{"compound": "MnZrSnO6", "space_group": "P42nm", "method": "HSE06", "calculated Eg [eV]": 2.72}
{"compound": "FrBiF6", "space_group": "R-3", "method": "HSE06", "calculated Eg [eV]": 5.14}